According to GGA-PBEsol, the $\mathrm{Sb_{Se}}$ defect (site 6 of 6) in ordered Mg$_{0.5}$Zn$_{0.5}$Se (space group P3m1) (doped with 5.56% antimony) has a M$_{tot}$ per cell of 1 μB and a maximum atom-resolved spin moment of 0.193 μB.

At the GGA-PBEsol level, a neutral Ge-on-Nb antisite in Nb2Mn3Ge (space group R-3m) (24-atom cell) (remark: doubtful) shows a M$_{tot}$ per cell of 10.6 μB.

According to GGA-PBEsol, the neutral $\mathrm{V_{F}}$ defect (next to 6 F and 3 Y) in YF$_3$ (space group P-3c1) (supercell of 24 atoms) has a M$_{tot}$ per cell of 1 μB and a maximum atom-resolved spin moment of 0.074 μB.

According to r2SCAN+D3(BJ), the $\mathrm{Mn_{Bi}}$ defect in rhombohedral Bi$_2$Te$_3$ (1 out of 14) has a M$_{tot}$ per cell of 4 μB and a maximum atom-resolved spin moment of 4.339 μB.

According to PBEsol+SOC, the neutral $\mathrm{Al_{Fe}}$ defect in Bi$_2$FeAlO$_6$ (space group R-3) (supercell of 40 atoms) (remark: not the ground state) has a M$_{tot}$ per cell of 14.98 μB, a maximum atom-resolved spin moment of 3.960 μB and a largest magnitude of the atomic orbital moment μ$_L$ of 0.020 μB.

According to r²SCAN, the $\mathrm{As_{O}}$ defect (4-fold site) in hexagonal Y$_2$O$_3$ (space group P-3m1) (doped with 3.7% arsenic) has a M$_{tot}$ per cell of 1 μB and a maximum atom-resolved spin moment of 0.393 μB.

According to r²SCAN, the $\mathrm{Cd_{Ga}}$ defect in MgGa$_2$SiN$_4$ (space group I-42m) (1 out of 10) has a M$_{tot}$ per cell of 1 μB and a maximum atom-resolved spin moment of 0.128 μB.

At the PBEsol+D3(BJ) level, the $\mathrm{In_{Zn}}$ defect (site 1 of 2) in Mg$_4$Zn$_3$O$_7$ (space group R-3m) (doped with 16.7% indium) (remark: doubtful) shows a M$_{tot}$ per cell of 0.152 μB and a maximum atom-resolved spin moment of 0.053 μB.

At the MVS level, the $\mathrm{Ru_{Ta}}$ defect in BaTa$_2$O$_6$ (space group P-31m) (doped with 25% ruthenium) shows a M$_{tot}$ per cell of 3.005 μB and a maximum atom-resolved spin moment of 2.198 μB.

According to PBEsol+SOC, the $\mathrm{Mo_{Ta}}$ defect in Tl$_3$TaS$_4$ (space group I-43m) (1 out of 4) has a M$_{tot}$ per cell of 0.962 μB, a maximum atom-resolved spin moment of 0.570 μB and a largest magnitude of the atomic orbital moment μ$_L$ of 0.019 μB.

According to r²SCAN, the $\mathrm{W_{Mo}}$ defect in VMoO$_5$ (space group P4/n) (1 out of 4) (remark: doubtful) has a M$_{tot}$ per cell of 4 μB.

At the GGA-PBEsol level, the $\mathrm{Ru_{Ga}}$ defect in chalcopyrite AgGaSe$_2$ (1 out of 10) (remark: doubtful: the moment doesn't fit the electron count, so bands are partly filled on this k-mesh) shows a M$_{tot}$ per cell of 0.744 μB and a maximum atom-resolved spin moment of 0.382 μB.

At the HLE16 level, Cd substituting for Fe in LiFeSn2O6 (space group C2/c) (1 in 4) (remark: not the ground state) shows a M$_{tot}$ per cell of 15.99 μB and a maximum atom-resolved spin moment of 3.960 μB.

According to HISS, the neutral $\mathrm{V_{W}}$ defect (site 5 of 5) in W$_5$CrN$_6$ (space group P3m1) (supercell of 48 atoms) (remark: doubtful) has a M$_{tot}$ per cell of 9.007 μB.

At the r2SCAN+rVV10 level, the $\mathrm{Ag_{Cd}}$ defect in Mg$_4$CdZnS$_6$ (space group P2/m) (1 out of 4) shows a M$_{tot}$ per cell of 0.990 μB and a maximum atom-resolved spin moment of 0.243 μB.

According to GGA-PBEsol, the neutral $\mathrm{F_{i}}$ defect in Cd$_2$ZnS$_2$Se (space group P3m1) (supercell of 24 atoms) (remark: doubtful: the moment doesn't fit the electron count, so bands are partly filled on this k-mesh) has a M$_{tot}$ per cell of 0.549 μB and a maximum atom-resolved spin moment of 0.059 μB.